Calculations on interstitial Al in diamond cubic Si [Fd-3m] (charge +1, Td symmetry, atom: the defect's Al, with 10 Si as neighbours) with DFT-r2SCAN yield a highest local vibrational mode (LVM) frequency with only this atom allowed to move of 288 cm⁻¹, a second-highest vibrational wavenumber from the single-atom partial Hessian (all other atoms frozen) of 287 cm⁻¹, a single-atom vibrational frequency in the softest direction with all other atoms frozen of 287 cm⁻¹ and a highest single-atom vibrational wavenumber in a 64-site cell with one k-point and all other atoms frozen of 287 cm⁻¹.
Calculations on O_{i} in monoclinic HfO2 (charge +2, C1 symmetry, atom: the defect's O, with 2 O and 2 Hf as neighbours) with DFT-r2SCAN yield a highest local vibrational mode (LVM) frequency with only this atom allowed to move of 626 cm⁻¹, a second-highest vibrational wavenumber from the single-atom partial Hessian (all other atoms frozen) of 486 cm⁻¹ and a single-atom vibrational frequency in the softest direction with all other atoms frozen of 349 cm⁻¹.
With RPBE at r²SCAN's lattice, we obtain for F_{C}-N_{C} in 4H-SiC (4H polytype, charge 0, C1 symmetry, atom: the defect's N, with 3 Si as neighbours) a highest local vibrational mode (LVM) frequency with only this atom allowed to move of 804 cm⁻¹.
Calculations on C on Si's site next to interstitial Cu in α-quartz SiO2 [P3221] (charge +2, C1 symmetry, atom: the defect's C, with 3 O as neighbours) with DFT-r2SCAN yield a highest local vibrational mode (LVM) frequency with only this atom allowed to move of 1318 cm⁻¹, a second-highest vibrational wavenumber from the single-atom partial Hessian (all other atoms frozen) of 1241 cm⁻¹ and a single-atom vibrational frequency in the softest direction with all other atoms frozen of 653 cm⁻¹.
Calculations on Mg_{Si} in beta-Si3N4 (charge 0, Cs symmetry, atom: the defect's Mg, with 4 N as neighbours) with DFT-r2SCAN (remark: a nearby empty level may soften the modes too much) yield a highest local vibrational mode (LVM) frequency with only this atom allowed to move of 488 cm⁻¹, a second-highest vibrational wavenumber from the single-atom partial Hessian (all other atoms frozen) of 434 cm⁻¹ and a single-atom vibrational frequency in the softest direction with all other atoms frozen of 383 cm⁻¹.